SiO2(101) (α-cristobalite, single SiOH: 4.9 nm⁻²), C atom (bonded to 3 H and O; one of 4 alike) of intact adsorbed Hf(OMe)4, coverage 0.61 per nm² by PBEsol ΔSCF on r²SCAN+rVV10 geometries (remark: not checked against measurements) => C 1s XPS chemical shift from C bound to 3 H and one O in gas-phase hafnium(IV) methoxide -0.62 eV